Calculated properties

- bare Ta(110), ordered monolayer of the thiol C11H24OS (R-SH → RS* + ½ H2, R = 11-hydroxyundecyl), 3.72 molecules per nm², 2 per cell: optB88-vdW on rev-vdW-DF2 geometries (remark: this kind of calculation missed its lab check; such changes were mostly too negative; noisy by about 0.05 eV) overlayer-induced change in work function ΔW -2.01 eV